Computed values

Y8Au3Te4Se (space group R-3m) by r2SCAN+rVV10 -> nearest-neighbour bond length d(Y–Au) 2.91 Å, nearest-neighbour bond length d(Y–Se) 2.94 Å, nearest-neighbour bond length d(Y–Te) 3.09 Å
Zr4AuC2As (space group P-6m2) by DFT-r2SCAN -> average volume per atom 17 Å³/atom